First-principles data

formula  symmetry  theory  formation energy referenced to the Imm2 phases of InAl4P3As2 and InGa4P3As2 [meV atom⁻¹]
ordered In0.2Al0.2Ga0.6P0.6As0.4  Cm, #8  HSE06  4.690
ordered In0.2Al0.4Ga0.4P0.6As0.4  Cm, #8  HSE06  1.988